Zn3CdSe4 (P-43m) | r2SCAN (remark: doubtful: it includes the strain energy of another functional's geometry) | heat of formation: -0.8 eV/atom
orthorhombic MoNb$_{2}$TaW (No. 38) | r2SCAN | mean atomic volume: 17 Å³/atom
tetragonal CrNi$_{3}$ (No. 139) | PBEsol (remark: not the ground state) | electronic DOS in a window of about ±0.2 eV centered on the Fermi energy: 0.948 states/eV per atom | average Fermi velocity: 2.479 10⁵ m/s | spin polarization near the Fermi level: 35.21 % | maximum local spin moment: 1.130 μB
Pt2Mo-type Ni$_{2}$V (No. 71), Nb$_{\mathrm{V}}$ center, doped with 11.1% niobium and biaxially strained by -0.5% in the (100) plane | WC | electronic DOS in a window of about ±0.4 eV centered on the Fermi energy: 0.842 states/eV per atom